Calculated properties

Compound	Space group	Functional	Elastic modulus C$_{44}$ [GPa]	Poisson's ratio from the Hill-averaged bulk and shear moduli	Polycrystalline longitudinal sound velocity [km s⁻¹]	Transverse acoustic velocity v$_T$ in polycrystalline form [km s⁻¹]	Debye temperature (elastic) [K]
PbSrSn2O6	P4/mmm	MACE-MPA-0 (machine-learned potential)	76.48	0.256	5.766	3.300	454.1